First-principles data

monoclinic ordered WS₁.₂₅Se₀.₇₅ (Pm, monoclinic), vanadium on the W site (site 3 of 4), 12.5% V doping by DFT-PBEsol (remark: doubtful) -> net spin moment of the cell 0.000 μB, largest spin moment on one atom 0.000 μB
monoclinic In₂GeSiO₇ (Cm, monoclinic), P on the O site (P(O)) (site 1 of 5), on 1 of 21 sublattice sites by WC -> net spin moment of the cell 1 μB, largest spin moment on one atom 0.556 μB
W3MoSe6Te2 (Pmm2), Sb substituting for Te, 1 in 4 by DFT-PBE (remark: doubtful: the moment doesn't fit the electron count, so bands are partly filled on this k-mesh) -> net spin moment of the cell 0.631 μB, largest spin moment on one atom 0.111 μB
cubic Cs₂TlFeF₆ (Fm3̄m, cubic), Hg on the Tl site (Hg(Tl)), on 1 of 4 sublattice sites by DFT (LDA) (remark: doubtful: the moment doesn't fit the electron count, so bands are partly filled on this k-mesh) -> net spin moment of the cell 18.86 μB, largest spin moment on one atom 4.062 μB
Ge3N4 (P31c), S substituting for N (site 3 of 4), 1 in 16 by DFT-r2SCAN -> net spin moment of the cell 0.999 μB, largest spin moment on one atom 0.271 μB
monoclinic GeSi₂ (C2/m, monoclinic), neutral Ge monovacancy (V(Ge)), 36 atoms per supercell by DFT-PBE (remark: doubtful) -> net spin moment of the cell 0.333 μB, largest spin moment on one atom 0.065 μB
rhombohedral ordered AlP₀.₅As₀.₅ (R3m, rhombohedral), neutral interstitial As (Asᵢ), 28 atoms per supercell by DFT (LDA) (remark: doubtful) -> net spin moment of the cell 0.074 μB, largest spin moment on one atom 0.011 μB
willemite-II Si₃N₄ (I4̄3d, cubic), neutral Si monovacancy (V(Si)), 28 atoms per supercell by rSCAN -> net spin moment of the cell 4 μB, largest spin moment on one atom 0.266 μB
orthorhombic HfWO₅ (Pmm2, orthorhombic), N on the O site (N(O)) (site 6 of 6), 10% N doping by DFT-PBE -> net spin moment of the cell 1.06 μB, largest spin moment on one atom 0.310 μB
delta-GaSe (P63mc), Fe substituting for Ga (site 1 of 4), 12.5% Fe by DFT (LDA) (remark: doubtful: the moment doesn't fit the electron count, so bands are partly filled on this k-mesh) -> net spin moment of the cell 2.188 μB, largest spin moment on one atom 2.196 μB
monoclinic BiSb₃Se₂Te₄ (Cm, monoclinic), neutral antisite Se on the Sb sublattice (Se(Sb)) (site 3 of 3), 30 atoms per supercell by revPBE+D3(BJ) (remark: doubtful) -> net spin moment of the cell 0.084 μB, largest spin moment on one atom 0.028 μB
tetragonal Sr₂CuTeO₆ (I4/m, tetragonal), N on the O site (N(O)) (5-fold site), 16.7% N doping by DFT-PBE (remark: doubtful: the moment doesn't fit the electron count, so bands are partly filled on this k-mesh) -> net spin moment of the cell 1.863 μB, largest spin moment on one atom 0.584 μB
SrMg2N2 (P-3m1), neutral Mg vacancy, 30-atom cell by DFT-PBE (remark: doubtful: the moment doesn't fit the electron count, so bands are partly filled on this k-mesh) -> net spin moment of the cell 1.704 μB, largest spin moment on one atom 0.248 μB
tetragonal MgMnTe₂ (P4̄m2, tetragonal), Ga on the Mg site (Ga(Mg)), on 1 of 8 sublattice sites by DFT-HSE06 (remark: doubtful) -> net spin moment of the cell 1 μB
Mo4SSeTe6 (Pm), Bi substituting for Mo (site 1 of 4), 1 in 8 by rev-vdW-DF2 (remark: doubtful) -> net spin moment of the cell 0.105 μB, largest spin moment on one atom 0.040 μB
trigonal PbCdSSe (P3m1, trigonal), Bi on the Cd site (Bi(Cd)), on 1 of 9 sublattice sites by DFT (LDA) (remark: doubtful) -> net spin moment of the cell 0.001 μB, largest spin moment on one atom 0.000 μB
orthorhombic WMo₂Ge₆ (C222, orthorhombic), neutral antisite Mo on the Ge sublattice (Mo(Ge)) (next to 5 Ge, 2 Mo and 3 W), 36 atoms per supercell by LAK (remark: doubtful: the moment doesn't fit the electron count, so bands are partly filled on this k-mesh) -> net spin moment of the cell 1.611 μB, largest spin moment on one atom 1.103 μB
MoSTe, Br on the Te site (Br(Te)) in a sheet, on 1 of 12 sublattice sites by DFT (LDA) (remark: doubtful) -> net spin moment of the cell 0.000 μB, largest spin moment on one atom 0.000 μB
tetragonal Bi₂O₂S (I4/mmm, tetragonal), P on the O site (P(O)), on 1 of 10 sublattice sites by r2SCAN+D3(BJ) (remark: doubtful: the moment doesn't fit the electron count, so bands are partly filled on this k-mesh) -> net spin moment of the cell 0.814 μB, largest spin moment on one atom 0.145 μB
orthorhombic ordered Hf₀.₇₅Zr₀.₂₅O₂ (Amm2, orthorhombic), Sc on the Hf site (Sc(Hf)) (site 1 of 2), on 1 of 6 sublattice sites by DFT-r2SCAN -> net spin moment of the cell 0.999 μB, largest spin moment on one atom 0.183 μB
orthorhombic YScInN₃ (Imm2, orthorhombic), Ti on the In site (Ti(In)), doped at 1 in 5, biaxially strained by -1% in the (100) plane by DFT-PBE (remark: doubtful) -> net spin moment of the cell 0.291 μB, largest spin moment on one atom 0.094 μB
tetragonal Ba₃ZrSn₂O₉ (P4/mmm, tetragonal), neutral Sn monovacancy (V(Sn)), 30 atoms per supercell by DFT-PBEsol -> net spin moment of the cell 3.999 μB, largest spin moment on one atom 0.438 μB
orthorhombic Cs₂Rb₂Cl₃Br (Pmm2, orthorhombic), neutral Cl monovacancy (V(Cl)) (next to 2 Br, 4 Cl, 4 Cs and 4 Rb), +0.8% biaxial strain in the (100) plane ({110} in the parent tetragonal cell), 32-atom supercell by DFT (LDA) (remark: doubtful) -> net spin moment of the cell 0.225 μB, largest spin moment on one atom 0.021 μB
orthorhombic Sb₂SSeI₂ (Pmn2₁, orthorhombic), neutral antisite Sb on the S sublattice (Sb(S)), 24 atoms per supercell by DFT (LDA) (remark: doubtful: the moment doesn't fit the electron count, so bands are partly filled on this k-mesh) -> net spin moment of the cell 0.737 μB, largest spin moment on one atom 0.232 μB
Ti2Si3C5 (Cm), B substituting for C (site 1 of 5), 1 in 15 by DFT-PBEsol -> net spin moment of the cell 1 μB, largest spin moment on one atom 0.211 μB
monoclinic Ca₄Hf₃ZrS₁₂ (Pm, monoclinic), neutral S monovacancy (V(S)) (site 10 of 12), 40 atoms per supercell by DFT-PBE (remark: doubtful: the moment doesn't fit the electron count, so bands are partly filled on this k-mesh) -> net spin moment of the cell 0.590 μB, largest spin moment on one atom 0.155 μB
NASICON-type PbTi₄P₆O₂₄, neutral Ti monovacancy (V(Ti)) (site 2 of 2), 35 atoms per supercell by LAK -> net spin moment of the cell 4 μB, largest spin moment on one atom 0.582 μB
rhombohedral Li₂TaNbO₆ (R3, rhombohedral), neutral Ta monovacancy (V(Ta)), 40 atoms per supercell by DFT-PBE -> net spin moment of the cell 4.999 μB, largest spin moment on one atom 0.822 μB
trigonal Ga₆PAs₅ (P3m1, trigonal), Si on the Ga site (Si(Ga)) (site 4 of 6), on 1 of 18 sublattice sites by MS2 (remark: doubtful: the moment doesn't fit the electron count, so bands are partly filled on this k-mesh) -> net spin moment of the cell 0.556 μB, largest spin moment on one atom 0.037 μB
cristobalite-type BPO₄ (I4̄, tetragonal), Cd on the B site (Cd(B)), on 1 of 5 sublattice sites by DFT-PBE -> net spin moment of the cell 1 μB, largest spin moment on one atom 0.051 μB
orthorhombic ordered Zr₀.₂₅Ti₀.₇₅O₂ (C222, orthorhombic), neutral O monovacancy (V(O)) (site 3 of 3), 36 atoms per supercell by DFT-PBE (remark: doubtful: the moment doesn't fit the electron count, so bands are partly filled on this k-mesh) -> net spin moment of the cell 1.472 μB, largest spin moment on one atom 0.169 μB
triclinic ordered In₀.₁₂₅Ga₀.₈₇₅As (P1, triclinic), neutral Ga monovacancy (V(Ga)) (site 7 of 7), 32 atoms per supercell by PBEsol+D3 (remark: doubtful) -> net spin moment of the cell 0.094 μB, largest spin moment on one atom 0.018 μB